First-principles data

We ran r²SCAN on the 189Os Mössbauer spectrum of Ba6Os2ON6 [R-3] and found that its Os quadrupole coupling constant is 26.93 mm/s, its EFG tensor eigenvalue Vzz for Os is 37.8 ×10²¹ V/m² and its ηQ(Os) is 0.09.

When Rb2LiHg3F12 [R-3] is calculated with r²SCAN shifted to the HSE06 gap, the refractive index n (λ → ∞) is 1.73, the ion-clamped dielectric constant is 3.01, the real refractive index (589 nm) is 1.81, the birefringence in the long-wavelength limit is 0.087, the double refraction for 589 nm light is 0.103 and the direct absorption onset at α = 1 μm⁻¹ is 3.28 eV.

When the 197Au Mössbauer spectrum of AgAuZn3 [Cmcm] is calculated with r²SCAN, the quadrupolar splitting for Au is -1.88 mm/s, the EFG tensor eigenvalue Vzz for Au is -16.8 ×10²¹ V/m² and the ηQ(Au) is 0.57.

We ran r²SCAN+rVV10 on the 193Ir Mössbauer effect in IrPdBi6 [R-3] and found that its quadrupolar splitting for Ir is -0.74 mm/s, its EFG tensor eigenvalue Vzz for Ir is -4.79 ×10²¹ V/m² and its ηQ(Ir) is 0.00.

We ran r²SCAN+U on Sr2CaPuO6 [P2_1/c] and found that its calculated band gap with SOC is 1.91 eV.

When PdSi3P2 [P1] is calculated with r²SCAN with spin–orbit coupling (remark: The undoped crystal's own electrons and holes change the coefficient by 10 μV/K or more up to 10¹⁸ per cm³ at 300 K, up to 10¹⁹ at 600 K and up to 10²⁰ at 900 K, and the second set's often at heavier doping and lower temperature too. Those values, of which some even have their sign reversed, hang on the gap, and on giving electrons and holes the same relaxation time. r2SCAN usually makes a gap too narrow. HSE06 gives these bands a gap of 0.35 eV), the intrinsic Seebeck coefficient along the least conductive principal axis at 900 K is -14 μV K⁻¹.

When aluminum at the tin position (AlSn) in inverse spinel dizinc stannate [Imma] (at the defect's most favorable μ limit) is calculated with r²SCAN with HSE06 band edges (remark: further charges may be stable), the energy of defect formation with the Fermi level at the gap centre is 1.29 eV.

We ran r²SCAN with HSE06 band edges on aluminum at the hafnium position (AlHf) in HfAs2O7 (hafnium pyroarsenate) [P2_1/c] (at the defect's most favorable μ limit) (remark: further charges may be stable) and found that its formation energy at the VBM for charge state 0 is 1.89 eV and its formation energy at the VBM for charge state -1 is 3.76 eV.

We ran r²SCAN on KLiTiF6 [P312] and found that its √⟨u_c²⟩ of F at 298 K is 0.167 angstrom and its F RMS displacement ⊥ c at 298 K is 0.152 angstrom.

When electrons as charge carriers in Bi2Sn3Se6 [R-3m] is calculated with r²SCAN with spin–orbit coupling (remark: The undoped crystal's own electrons and holes change the coefficient by 10 μV/K or more up to 10²⁰ per cm³ at 300 K, up to 10²⁰ at 600 K and up to 10²⁰ at 900 K, and the second set's often at heavier doping and lower temperature too. Those values, of which some even have their sign reversed, hang on the overlap, and on giving electrons and holes the same relaxation time. r2SCAN can close a real gap. HSE06 gives these bands a gap of 0.06 eV), the absolute Seebeck coefficient S(T = 900 K) at doping level N = 1e+20 cm⁻³ is 23 μV K⁻¹.

We ran r²SCAN+rVV10 with HSE06 band edges on barium at the rubidium position (BaRb) in Rb2K2OI2 [I4/mmm] (remark: further charges may be stable) and found that its transition level ε(0/+) measured down from the CBM is 0.35 eV.

We ran r²SCAN with spin–orbit coupling on Na3LiNiRuO6 [C2] and found that its mL(Ni) with the spin axis along [0.54 0 1] is 0.051 μB, its mL(Ru) with the spin axis along [0.54 0 1] is -0.014 μB and its orbital moment μL of Ru for b-axis magnetisation is -0.007 μB.

When CrCo [Pm-3m] is calculated with r²SCAN, the modulus of rigidity (G) is 133 GPa, the Young's modulus (Y) is 335 GPa, the Poisson's ratio is 0.26, the mass per unit volume is 8.09 g cm⁻³, the bulk modulus (K) is 233 GPa and the elastic anisotropy index Aᵁ is 0.67.

We ran r²SCAN+rVV10 with HSE06 band edges on hexagonal TaSi2(10-10)/cubic InSb(110) (remark: this method failed a lab check: a barrier's change between two metals on one substrate) and found that its n-type Schottky barrier height is -0.24 eV and its p-type Schottky barrier height is 0.30 eV.

When Ti4NbCo [C2/m] is calculated with r²SCAN with spin–orbit coupling, the m_orb(Co) for M ∥ [401] is 0.050 μB.

When Na5V3Cl12 [P-62m] is calculated with r²SCAN, the Curie transition temperature is 20 K, the energy span of the magnon dispersion is 36 meV, the quadratic spin-wave dispersion coefficient is 13 meV Å² and the exchange stiffness is 0.09 pJ/m.